According to HSE06 on r2SCAN geometries, an O atom (bonded to 1 In, 1 Ga and 1 Zn; 2.63 Å from the defect) at interstitial H (charge -1; as H on metal; nearest metals Ga at 1.8 Å, In at 2.0 Å, Zn at 2.3 Å, Ga at 2.9 Å and In at 3.2 Å) in amorphous InGaZnO4 (remark: such values missed their lab check; a learned potential made the glass; usually not the lowest form at this charge; includes a lasting rearrangement of the glass) has a ¹⁷O NMR quadrupolar coupling parameter C_Q of 5.52 MHz.